{"formula": "TiN/o-ZrO₂/TiN stack in short circuit ((001)-oriented Pca2_1 film, Ti-terminated (111) electrodes)", "case": "8 cation planes thick, rock-salt TiN strained to fit the film, abrupt single-domain model, polarization counted from cubic fluorite, with 1/2 N added for each outermost cation at its top interface, polarized away from the top interface, at the interface that the polarization points toward", "xc": "r2SCAN+rVV10", "remark": "not checked against measurements; the film reconstructed here", "areal density of contacts from the film's O to the electrode's Ti [per nm²]": 22.5, "shortest length of contacts from the film's O to the electrode's Ti [Å]": 2.01, "mean length of contacts from the film's O to the electrode's Ti [Å]": 2.15, "areal density of contacts from the film's Zr to the electrode's Ti [per nm²]": 22.5, "shortest length of contacts from the film's Zr to the electrode's Ti [Å]": 2.74, "mean length of contacts from the film's Zr to the electrode's Ti [Å]": 3.20}